Computed values

According to DFT-r2SCAN, the vacancy-mediated Si self-diffusion jump in LuSi [#63] (3.75 Å jump with fractional vector 0, 0, -1) (remark: not checked against measurements) has an activation barrier for the jump of 3.45 eV.

According to r²SCAN+rVV10 on rescaled r²SCAN geometries, a neutral iridium vacancy in Ir [#225] (remark: not checked against measurements) has a defect formation energy of 1.80 eV.

At the r²SCAN+rVV10 level, Mn_6 on the (101) face of α-cristobalite SiO2, single silanol number 4.9 OH/nm² (unreacted with the surface) (remark: this method missed its lab check; may include a change of the surface itself; a much lower form may have been missed; rests on an intact structure that is metastable against reacting with the surface; the flat form may be barely stable, or a saddle; its magnetic state differs between methods; the flat form isn't level) shows an energy of the heaped or upright form less the flat-lying form of -2.60 eV.

According to DFT-r2SCAN, P at the Σ5 (001) twist boundary in face-centred cubic Cu (one solute atom per 0.64 nm²) (remark: not checked against measurements) has an energy change on moving the solute from a substitutional site in bulk Cu to its most stable site on either fracture surface of -1.26 eV.

At the BEEF-vdW on rescaled rev-vdW-DF2 geometries level, the Al-terminated Al3Ti(110) surface with one Al atom at 5.4 Å depth replaced by Mo (remark: the same calculation in rev-vdW-DF2 missed its lab check on pure metals) shows a Mo_Al defect formation energy with chemical potentials from solid Mo and solid Al of 1.25 eV.

At the r²SCAN+rVV10//rev-vdW-DF2 level, CH3N(C)CH* → CH3NC* + CH* on Ni(111) (remark: the same calculation in rev-vdW-DF2 missed its lab check) shows an energy barrier for the surface reaction from the adsorbed initial state of 0.44 eV.

At the LAK ΔSCF on r²SCAN geometries level, a Ga atom (with a share of the trapped electrons; neighbours O at 1.83, 1.88 and 1.93 Å; nearest metal Ga at 2.42 Å; 2.96 Å from the defect) at interstitial H (charge -1; as a hydroxyl; nearest metals Ga at 2.4 Å, Zn at 2.6 Å, In at 2.6 Å, Ga at 3.0 Å and Ga at 3.1 Å) in amorphous InGaZnO4 of low density (4.75 g/cm³) (remark: not checked against measurements; a learned potential made the glass; metals trap two of the electrons, and in HSE06 such forms are almost never as stable as charge +1; includes a lasting rearrangement of the glass; without the cell's charged background, about 0.2 eV higher per unit of positive charge) shows a Ga 2p core-level binding energy shift relative to the Ga average in the defect-free film of -0.55 eV.

At the r²SCAN+rVV10 level, a loss peak (mostly the Si-H stretch of SiH bonded to three Si) in the infrared difference spectrum (after less before, reacting groups only, field normal to the surface, 20 cm-1 line width) of the step BH3(g) → BH2* + H* (at two bonded surface atoms (bare Si and bare Si)) on otherwise H-covered Si(110) (1.3 nm² cell) (remark: the product may have lower forms) shows an ω_harm of 2138 cm^-1.